Computed values

Task: estimate the PBE result for ordered Sn₀.₅Ge₀.₂₅Si₀.₂₅ (space group P3m1).
Answer: N(E) within ~0.4 eV of EF 0.146 states/eV per atom